DFT results

Calculations on CdHgMgTe3 [P3m1, trigonal] with DFT-PBEsol (remark: doubtful: the gap is so narrow that the bands may be inverted) yield a m_e* of 0.03 mₑ.
With DFT (LDA), we obtain for Ca2GeO6Si [Fm-3m, cubic] a m_e* of 0.31 mₑ.
With DFT-r2SCAN, we obtain for AgZnAsO4 [I-4] a m_e* of 0.35 mₑ.
Calculations on SrZnB2O5 [C2] with DFT-r2SCAN yield a m_e* of 0.50 mₑ.
Calculations on AlHfTaO6 [P42nm] with DFT-PBEsol yield a m_e* of 0.98 mₑ.
Calculations on Ca4CdSrTe6 [C2/m, monoclinic] with DFT-r2SCAN yield a m_e* of 1.01 mₑ.
Calculations on Cd3Mg4O7 [I4/mmm, tetragonal] with AM05 yield a m_e* of 0.29 mₑ.
Calculations on Ge2SSe3 [C2] with DFT-PBEsol yield a m_e* of 0.55 mₑ.
Calculations on Cd2MgO4Zn [Pmm2, orthorhombic] with DFT-PBEsol yield a m_e* of 0.11 mₑ.
With SCAN, we obtain for AgAu2BrSe3Te [Cm, monoclinic] (remark: doubtful) a m_e* of 0.25 mₑ.
Calculations on Al4As7In3 [R3m, rhombohedral] with DFT-PBEsol yield a m_e* of 0.05 mₑ.
Calculations on Al3Ga2P2Sb3 [R3m, rhombohedral] with DFT-r2SCAN yield a m_e* of 0.22 mₑ.
Calculations on Cs2F6InRb [R-3, rhombohedral] with DFT-HSE06 yield a m_e* of 0.50 mₑ.
With LDA+U, we obtain for gallium tantalate [F-43m, cubic] a m_e* of 0.56 mₑ.
With HSE06+D3(BJ), we obtain for Br2ILa [R-3m, rhombohedral] a m_e* of 0.98 mₑ.
Calculations on Al5Ga2InN8 [Pm, monoclinic] with optB86b-vdW yield a m_e* of 0.26 mₑ.